Simulation summary

Q: What does harmonic transition-state theory on optB88-vdW//rev-vdW-DF2 give for the elementary step SiHOH* + * → OH* + SiH* on Ru(0001) (remark: the same calculation in rev-vdW-DF2 missed its lab check on barriers; a bond is so stretched that an adsorbate may be little more than its pieces; the barrier may be far too high, as the path may not begin at the reactant's lowest pose)?
A: The log10 of the forward rate constant in s⁻¹ at 200 °C is -2.1, the log10 of the forward rate constant in s⁻¹ at 300 °C is 0.4 and the log10 of the forward rate constant in s⁻¹ at 400 °C is 2.1.

Q: What does harmonic transition-state theory on optB88-vdW//rev-vdW-DF2 give for BCl2* → BCl* + Cl* on Mo(111) (remark: the same calculation in rev-vdW-DF2 missed its lab check on barriers)?
A: The log10 of the forward rate constant in s⁻¹ at 200 °C is 11.9, the log10 of the forward rate constant in s⁻¹ at 300 °C is 12.0, the log10 of the forward rate constant in s⁻¹ at 400 °C is 12.1 and the log10 kb (s⁻¹ per site, unit coverages) at 300 °C is 0.3.